Computed values

## metal–ferroelectric–metal stack (Pca2_1 Hf₀.₅Zr₀.₅O₂ (001) film, TaC (001) electrodes, short-circuited), 8 cation planes (ordered alloy), rock-salt TaC under strain to fit the film, abrupt single-domain interfaces, polarization taken relative to cubic fluorite, planes counted from the interface P is pointing away from
r2SCAN+rVV10 results
remark: not checked against measurements; the electrode is strained by up to 5.3%
density of states at the Fermi level in cation plane 7: 0.0056 per eV per cation
density of states at the Fermi level in cation plane 8: 0.065 per eV per cation

## a shorted capacitor of wurtzite Al0.67Sc0.33N (0001) between Mo(110) electrodes, 8 cation planes thick, ordered alloy with zigzag chains of the rarer cation, bcc Mo strained to fit the film, abrupt single-domain model, polarized from bottom to top, with one N vacancy in the layer of cation plane 3 from the bottom, one per 83 Å², neutral cell, planes counted from the interface that the polarization points away from
r2SCAN+rVV10 results
remark: not checked against measurements
density of states at the Fermi level in cation plane 7: 0.012 per eV per cation
density of states at the Fermi level in cation plane 8: 0.056 per eV per cation

## shorted TiN/PbZr₀.₅Ti₀.₅O₃/TiN ferroelectric capacitor (tetragonal P4mm film, all layers (001)-oriented), 16 cation planes thick, ending in (Zr,Ti)O2 below and PbO above, ordered alloy, rock-salt TiN strained to fit the film, abrupt single-domain model, polarized away from the top interface, planes counted from the interface that the polarization points away from
r2SCAN+rVV10 results
remark: not checked against measurements; the electrode is strained by up to 5.5%
density of states at the Fermi level in cation plane 7: 0.0051 per eV per cation
density of states at the Fermi level in cation plane 8: 0.14 per eV per cation
density of states at the Fermi level in cation plane 9: 0.0078 per eV per cation
density of states at the Fermi level in cation plane 10: 0.22 per eV per cation
density of states at the Fermi level in cation plane 11: 0.015 per eV per cation
density of states at the Fermi level in cation plane 12: 0.40 per eV per cation

## a shorted capacitor of polar (Pca21) ZrO2 (111) between Ru(0001) electrodes, 8 cation planes thick, hcp Ru strained to fit the film, abrupt single-domain model, polarization counted from cubic fluorite, planes counted from the interface that the polarization points away from
r2SCAN+rVV10 results
remark: not checked against measurements
density of states at the Fermi level in cation plane 7: 0.0055 per eV per cation
density of states at the Fermi level in cation plane 8: 0.11 per eV per cation